Compound, Space group, Method, Calculated smallest direct gap [eV]
Ga2Al2SbAs3, R3m, DFT (PBEsol), 0.298
KNa4AgSb2, R-3m, DFT (PBEsol), 0.959